Calculated properties

compound  system  theory  remark  result
Al-doped HfO2/SiO2 on Si(001)  mean line of the regular Si atoms inside the Si in a stack  HSE06 ΔSCF  one small model of the interface  EB(Si 2p) relative to E_VBM(Si), calibrated to one measured peak 99.14 eV
Ru(0001)–amorphous SiO2–Ru(0001) junction with O added at an areal density of 1.1 nm⁻²  Si atom (bonded to 3 O at 1.65 to 1.73 Å and 1 Ru at 2.34 Å; 2.1 Å into the amorphous SiO2 from the electrode's outer plane) in a stack  r2SCAN ΔSCF  atoms' shifts narrowly missed their lab check; one small model of the interface; the oxide's binding energies are probably too high  Si 2p core-level binding energy referenced to EF and calibrated against one experimental peak 101.87 eV
HfO2/SiO2 on Si0.75Ge0.25(001) strained to Si  mean line of the regular Si atoms inside the amorphous SiO2 on the channel's lower face in a stack  r2SCAN ΔSCF on HSE06 geometries  one small model of the interface; the alloy is an ordered stand-in; includes this model's interface dipole  EB(Si 2p) vs. Si0.75Ge0.25 VBM, calibrated on one measured line 103.55 eV
(111)Si/SiO2 structure  mean line of the regular Si atoms inside the Si in a stack  r2SCAN ΔSCF on HSE06 geometries  one small model of the interface  EB(Si 2p) relative to E_VBM(Si), calibrated to one measured peak 99.30 eV